Simulation summary

## AsCs2F6Tl [Fm-3m]
DFT (r2SCAN) results
Cs 5p orbital occupancy per atom: 5.9
band center ε_5p − E_VBM of occupied Cs states: -8.39 eV
Tl 6s orbital occupancy per atom: 1.8
band center ε_6s − E_VBM of occupied Tl states: -3.94 eV
Tl 6p orbital occupancy per atom: 0.5
band center ε_6p − E_VBM of occupied Tl states: -5.43 eV

## potassium difluorodioxoiodate [Pca2_1]
DFT (r2SCAN) results
band-gap shift per unit pressure: -114 meV/GPa
calculated change in band gap per unit volumetric strain: 2.58 eV
calculated derivative of the smallest direct gap with respect to ln V: 2.61 eV
inverse volume compressibility: 22.6 GPa